Calculations on Mn on Ga's site in beta-Ga2O3 in C2/m (octahedral Ga site, charge +1, 3 unpaired electrons, no free-carrier scattering, 1e20 defects/cm³) with r2SCAN + T-matrix and Boltzmann transport (remark: this method missed its lab check on dopants that give free carriers; the defect's scattering is probably a little low; leaves out scattering by the defect's spin or reorientation) yield an average phonon-defect scattering rate at 1.5 THz of 0.36 ns⁻¹, an average phonon-defect scattering rate at 2 THz of 1.5 ns⁻¹, an average phonon-defect scattering rate at 3 THz of 7.0 ns⁻¹, an average phonon-defect scattering rate at 4 THz of 28 ns⁻¹ and an average phonon-defect scattering rate at 6 THz of 37 ns⁻¹.